Calculated properties

CoCp(CO)2 adsorbed on bare Ti(0001), undissociated, 0.84 molecules/nm² / r2SCAN+rVV10 (remark: partly dissociated, with a bond stretched by over 18%; may include a change of the slab's magnetic state; the slab's magnetism is unchecked; the slab's magnetism is probably much exaggerated) / adsorbate-induced work function change -0.32 eV / adsorbate magnetic moment, Hirshfeld spin analysis, magnitude 1.79 Bohr magnetons
MoCl4 adsorbed on Mo(110) precovered with 3.6 C2H5 per nm², 1.12 nm² cell / rev-vdW-DF2 (remark: it may split as it lands) / change in work function due to adsorption 0.50 eV
CH₃C(C)NC/CoAl(110) adsorption system (Al/Co-terminated, 14.3 Al/nm² preadsorbed), simulation cell of 0.91 nm² in the surface plane / rev-vdW-DF2 / change in work function due to adsorption 0.02 eV / highest-frequency harmonic mode of the adsorbate 3027 cm-1